Calculated properties

A neutral B self-interstitial in tungsten diboride (WB2) in R-3m (36-atom simulation cell, B-rich chemical potentials) was studied in r2SCAN+rVV10, where its ΔE_f equals 1.69 eV.